{"compound": "melt-quenched amorphous InGaZnO4 (quench rate 3 K/ps)", "system": "O atom (bonded to 2 In, 1 Ga and 1 Zn; 2.94 Å from the defect) at an O vacancy (charge +2; the missing O was bonded to 2 In and 2 Ga; nearest metals Ga at 2.0 Å, Ga at 2.3 Å, In at 2.5 Å, In at 2.5 Å and Ga at 3.0 Å)", "method": "LAK on r²SCAN geometries", "remark": "such values missed their lab check; a learned potential made the glass", "nuclear quadrupole coupling constant C_Q of ¹⁷O [MHz]": 4.08}